Computed values

compound & space group & functional & lowest optical phonon frequency at Γ (imaginary shown as negative) [cm-1] \\
\hline
hexagonal ordered W$_{0.5}$Mo$_{0.5}$STe & No. 187 & MACE-MPA-0+D3(BJ) (machine-learned potential) & 16.33 \\